Simulation summary

a single Mo adatom on 1 ML pseudomorphic Pd/Cu(111) was studied in RPBE (remark: not checked against measurements; the adatom is metastable, as it's lower once it enters or rearranges the surface; it may sink or react before it hops; the adatom is partly embedded, or the surface buckles under it; functionals disagree on its spin; the added element's arrangement is assumed), where its adatom migration barrier for hopping in the most favourable direction equals 0.218 eV and its exchange diffusion barrier with a surface atom equals 0.422 eV.